| formula | space group | case | theory | avg. 1NN radial relaxation around the defect (+ outward, − inward) [Å] | maximum displacement of a host atom from its unrelaxed position [Å] |
|---|---|---|---|---|---|
| ordered Bi2S1.5Te1.5 | P-1 | neutral V(Bi) center (site 1 of 2), 30 atoms/cell | PBE+D3(BJ) | 0.019 | 0.389 |
| Ga6PAs5 | P3m1 | neutral V(As) center (site 1 of 5), 36 atoms/cell | PBEsol | -0.320 | 0.468 |
| rutile VO2 | - | neutral v(O) center, 24 atoms/cell | PBEsol | 0.326 | 0.385 |
| rhombohedral WS2 | - | neutral S(W) center, 36 atoms/cell | PBE+D3(BJ) | 0.039 | 0.083 |
| ordered CuIn0.5Al0.5O2 | P-3m1 | neutral V(Cu) center, 32 atoms/cell | PBE | 0.072 | 0.092 |
| ordered Ge0.5Si0.5O2 | P21 | neutral V(O) center (site 1 of 4), 24 atoms/cell | LDA | -0.301 | 0.665 |
| skutterudite EuOs4Sb12 | - | neutral V(Sb) center, 34 atoms/cell | PBE | 0.194 | 0.276 |
| ordered Hf0.75Ti0.25S2 | P2/m | neutral V(S) center (site 1 of 3), 24 atoms/cell | r2SCAN+D3(BJ) | 0.344 | 0.356 |
| ordered TiSi0.75Ge0.25 | P2/m | neutral V(Ti) center (site 2 of 2), 32 atoms/cell | PBEsol | -0.055 | 0.113 |
| HfTa4C5 | C2/m | neutral V(C) center (next to 6 Ta), 30 atoms/cell | PBEsol | 0.085 | 0.095 |
| half-Heusler LiMgBi | - | neutral Li(Mg) center, 24 atoms/cell | PBEsol | -0.043 | 0.048 |
| ordered KCl0.8I0.2 | C2/m | neutral V(Cl) center (site 1 of 2), 30 atoms/cell | r2SCAN | 0.040 | 0.042 |